Computed values

LDA predicts that RbCrSe2 in No. 164 has a directionally averaged hole effective mass (harmonic mean) of 2.175 m0 and a max. atomic spin moment m_s of 2.829 μ_B. r²SCAN gives Li3Hg2In3SeS7 in No. 1 a directionally averaged hole effective mass (harmonic mean) of 0.540 m0, a Voigt–Reuss–Hill shear modulus of 16.36 GPa, a Hill-averaged Young's modulus of 43.60 GPa, a Li3Hg2In3Se8–Li3Hg2In3S8 mixing energy (P-4 endmembers as reference) of 4.658 meV/atom, a ν_H of 0.332 and a longitudinal wave velocity of the polycrystalline aggregate of 3.753 km s⁻¹. rev-vdW-DF2 predicts that LuH2Br in R-3m has a directionally averaged hole effective mass (harmonic mean) of 0.215 m0. r²SCAN predicts that AgCu2AsS4 in No. 31 (remark: doubtful) has a directionally averaged hole effective mass (harmonic mean) of 0.317 m0. PBEsol gives MnGa2O4 in No. 12 (remark: not the ground state; doubtful: the gap is so narrow that the bands may be inverted) a directionally averaged hole effective mass (harmonic mean) of 1.517 m0. r²SCAN predicts that Fr2PtH2 in No. 139 (remark: doubtful) has a directionally averaged hole effective mass (harmonic mean) of 1.237 m0. TASK gives tetragonal perovskite SnTiO3 a directionally averaged hole effective mass (harmonic mean) of 0.504 m0. PBEsol predicts that SnAs4S7 in No. 8 has a directionally averaged hole effective mass (harmonic mean) of 0.558 m0. r²SCAN predicts that Lu2Ge2O7 in No. 12 (remark: doubtful) has a directionally averaged hole effective mass (harmonic mean) of 2.744 m0. LDA gives Cs2K2ZnBi2 in R-3m a directionally averaged hole effective mass (harmonic mean) of 1.123 m0, a Voigt–Reuss–Hill shear modulus of 6.42 GPa, a Hill-averaged Young's modulus of 16.82 GPa, an elastic stiffness c11 of 25.98 GPa, an elastic stiffness c12 of 11.36 GPa and an elastic stiffness c13 of 5.72 GPa. PBEsol predicts that Mg12S10TeSe in No. 5 (remark: doubtful) has a directionally averaged hole effective mass (harmonic mean) of 0.857 m0. r²SCAN+D3(BJ)+SOC gives MgZnSe2 in No. 26 a directionally averaged hole effective mass (harmonic mean) of 0.432 m0. SOGGA gives SbAs3Se6 in No. 26 a directionally averaged hole effective mass (harmonic mean) of 0.565 m0. r²SCAN gives FrK2Au3Bi2 in No. 166 a directionally averaged hole effective mass (harmonic mean) of 0.312 m0, a Voigt–Reuss–Hill shear modulus of 9.83 GPa, a Hill-averaged Young's modulus of 25.23 GPa, an elastic stiffness c11 of 28.40 GPa, an elastic stiffness c12 of 12.85 GPa and an elastic stiffness c13 of 14.84 GPa. BEEF-vdW gives Y4GaScN6 in No. 12 a directionally averaged hole effective mass (harmonic mean) of 0.425 m0. LDA predicts that a sheet of Bi2O2BrI in No. 99 (2 layers) has a directionally averaged hole effective mass (harmonic mean) of 0.475 m0.